{"formula": "zinc-blende ZnSe", "sg": "F-43m", "case": "P on Se's site, charge -1, no free-carrier scattering", "xc": "HSE06 (partly with r²SCAN force constants) + T-matrix and Boltzmann transport", "remark": "the same calculation in r2SCAN missed its lab check on dopants that give free carriers; the defect's scattering is probably a little low", "threshold defect concentration (lowering the lattice thermal conductivity at 300 K by 10%) [cm⁻³]": 8.4e+19}
{"formula": "AlSb", "case": "molybdenum substitutional on aluminum, net charge: +1, unpaired electrons: 2, free-carrier scattering omitted", "xc": "PBEsol (partly with r²SCAN force constants) + T-matrix and Boltzmann transport", "remark": "the same calculation in r2SCAN missed its lab check on dopants that give free carriers; the defect's scattering is probably a little low; leaves out scattering by the defect's spin or reorientation", "threshold defect concentration (lowering the lattice thermal conductivity at 300 K by 10%) [cm⁻³]": 7.9e+18, "threshold defect concentration (lowering the lattice thermal conductivity at 300 K by 50%) [cm⁻³]": 1.2e+20}
{"formula": "ZnInGaO4", "sg": "R3m", "case": "manganese substitutional on zinc, ordered approximant, +3 charged defect, 2 unpaired e⁻, excl. free-carrier scattering, directional avg.", "xc": "HSE06 (partly with r²SCAN force constants) + T-matrix and Boltzmann transport", "remark": "the same calculation in r2SCAN missed its lab check on dopants that give free carriers; the defect's scattering is probably a little low; leaves out scattering by the defect's spin or reorientation; the real, disordered material conducts heat much less well", "threshold defect concentration (lowering the lattice thermal conductivity at 300 K by 10%) [cm⁻³]": 1.2e+19, "threshold defect concentration (lowering the lattice thermal conductivity at 300 K by 50%) [cm⁻³]": 2.8e+20}
{"formula": "C", "sg": "Fd-3m", "case": "tungsten at a substitutional site, charge state +2, off-center W, free-carrier scattering neglected", "xc": "HSE06 (partly with r²SCAN force constants) + T-matrix and Boltzmann transport", "remark": "the same calculation in r2SCAN missed its lab check on dopants that give free carriers; from a small supercell, whose images affect the defect strongly", "threshold defect concentration (lowering the lattice thermal conductivity at 300 K by 10%) [cm⁻³]": 6.4e+17, "threshold defect concentration (lowering the lattice thermal conductivity at 300 K by 50%) [cm⁻³]": 9.9e+18}
{"formula": "Si", "case": "iridium at a substitutional site, q = -1, no scattering by free electrons or holes", "xc": "r²SCAN + T-matrix and Boltzmann transport", "remark": "this method missed its lab check on dopants that give free carriers; rough, as its electronic state depends on the k-points", "threshold defect concentration (lowering the lattice thermal conductivity at 300 K by 10%) [cm⁻³]": 5.2e+17, "threshold defect concentration (lowering the lattice thermal conductivity at 300 K by 50%) [cm⁻³]": 1.6e+19}
{"formula": "3C-SiC", "sg": "F-43m", "case": "yttrium substitutional on silicon, charge-neutral, 1 unpaired spin", "xc": "r²SCAN + T-matrix and Boltzmann transport", "remark": "this method missed its lab check; leaves out scattering by the defect's spin or reorientation; may not be converged in the phonon mesh", "threshold defect concentration (lowering the lattice thermal conductivity at 300 K by 10%) [cm⁻³]": 1.8e+18, "threshold defect concentration (lowering the lattice thermal conductivity at 300 K by 50%) [cm⁻³]": 4.4e+19}
{"formula": "tetragonal rutile SnO2", "case": "arsenic substitutional on oxygen, As relaxed into a vacancy–As_i-like complex with q = +3, phonon–electron scattering omitted, directional avg.", "xc": "PBEsol (partly with r²SCAN force constants) + T-matrix and Boltzmann transport", "remark": "the same calculation in r2SCAN missed its lab check on dopants that give free carriers; the defect's scattering is probably a little low", "threshold defect concentration (lowering the lattice thermal conductivity at 300 K by 10%) [cm⁻³]": 5.9e+18, "threshold defect concentration (lowering the lattice thermal conductivity at 300 K by 50%) [cm⁻³]": 7.8e+19}
{"formula": "corundum-type Ga2O3", "case": "copper substitutional on gallium, neutral defect with 2 unpaired electrons, directionally averaged", "xc": "HSE06 (partly with r²SCAN force constants) + T-matrix and Boltzmann transport", "remark": "the same calculation in r2SCAN missed its lab check; leaves out scattering by the defect's spin or reorientation", "threshold defect concentration (lowering the lattice thermal conductivity at 300 K by 10%) [cm⁻³]": 9.2e+20}
{"formula": "GaSb", "case": "copper substitutional on gallium, q = -2, no scattering by free electrons or holes", "xc": "r²SCAN + T-matrix and Boltzmann transport", "remark": "this method missed its lab check on dopants that give free carriers; the defect's scattering is probably a little low", "threshold defect concentration (lowering the lattice thermal conductivity at 300 K by 10%) [cm⁻³]": 5.1e+19, "threshold defect concentration (lowering the lattice thermal conductivity at 300 K by 50%) [cm⁻³]": 7.8e+20}
{"formula": "AlN", "case": "carbon substitutional on nitrogen, C relaxed into a vacancy–C_i-like complex with q = +5, phonon–electron scattering omitted, directional avg.", "xc": "HSE06 (partly with r²SCAN force constants) + T-matrix and Boltzmann transport", "remark": "the same calculation in r2SCAN missed its lab check on dopants that give free carriers; the defect's scattering is probably a little low; the force constants are rough", "threshold defect concentration (lowering the lattice thermal conductivity at 300 K by 10%) [cm⁻³]": 2e+18, "threshold defect concentration (lowering the lattice thermal conductivity at 300 K by 50%) [cm⁻³]": 2.7e+19}
{"formula": "BN", "sg": "F-43m", "case": "copper substitutional on boron, q = -1, 1 unpaired spin, without phonon-carrier scattering", "xc": "HSE06 (partly with r²SCAN force constants) + T-matrix and Boltzmann transport", "remark": "the same calculation in r2SCAN missed its lab check on dopants that give free carriers; the defect's scattering is probably a little low; leaves out scattering by the defect's spin or reorientation; rough, as its electronic state depends on the k-points; the force constants are rough", "threshold defect concentration (lowering the lattice thermal conductivity at 300 K by 10%) [cm⁻³]": 1.8e+18, "threshold defect concentration (lowering the lattice thermal conductivity at 300 K by 50%) [cm⁻³]": 2.9e+19}
{"formula": "c-BP", "case": "sodium substitutional on boron, q = +1, S = 1/2, Na relaxed off-site, no electron-phonon scattering", "xc": "r²SCAN + T-matrix and Boltzmann transport", "remark": "this method missed its lab check on dopants that give free carriers; leaves out scattering by the defect's spin or reorientation; rough, as its spin state depends on the k-points; rough, as an atom is too loosely held to be harmonic; its structure depends on the supercell's size", "threshold defect concentration (lowering the lattice thermal conductivity at 300 K by 10%) [cm⁻³]": 1.3e+18, "threshold defect concentration (lowering the lattice thermal conductivity at 300 K by 50%) [cm⁻³]": 2.6e+19}
{"formula": "GaAs", "case": "tin substitutional on arsenic, net charge: +1, unpaired electrons: 2, free-carrier scattering omitted", "xc": "HSE06 (partly with r²SCAN force constants) + T-matrix and Boltzmann transport", "remark": "the same calculation in r2SCAN missed its lab check on dopants that give free carriers; the defect's scattering is probably a little low; leaves out scattering by the defect's spin or reorientation; rough, as its electronic state depends on the k-points", "threshold defect concentration (lowering the lattice thermal conductivity at 300 K by 10%) [cm⁻³]": 7.9e+18, "threshold defect concentration (lowering the lattice thermal conductivity at 300 K by 50%) [cm⁻³]": 1.3e+20}